DFT results

Task: estimate the r2SCAN+U result for K2CuUCl8 in P2/m.
Answer: effective density of states for holes at T = 300 K 2.5e+20 cm⁻³, separation of the two highest valence bands in the VBM spin channel 0.13 eV and splitting between the highest spin-up and highest spin-down valence states 0.27 eV